First-principles data

w-aluminum nitride, missing N atom complexed with substitutional Sc on the Al site, charge -2, spin 1/2, about C1 symmetry, nucleus: Al with 3 N at 1.95 to 1.97 Å, 2.81 Å from the atom with the most spin by DD-PBE0 on HSE06 geometries (remark: the isotropic part lacks core polarization) → isotropic ²⁷Al hyperfine coupling a 164 MHz, axial ²⁷Al hyperfine coupling b (A∥ = a + 2b) 12.5 MHz
α-aluminium oxide, Cu interstitial defect complexed with substitutional N on the O site, charge +1, spin 1/2, about C1 symmetry, nucleus: Al with 5 O at 1.87 to 1.98 Å and 1 N at 1.99 Å, 3.6 Å from the atom with the most spin by DD-PBE0 on HSE06 geometries (remark: the isotropic part lacks core polarization) → isotropic ²⁷Al hyperfine coupling a 15.5 MHz, axial ²⁷Al hyperfine coupling b (A∥ = a + 2b) 1.84 MHz